Simulation summary

## magnesium zirconate (space group R3c, #161)
DFT-r2SCAN results
bulk modulus: 161 GPa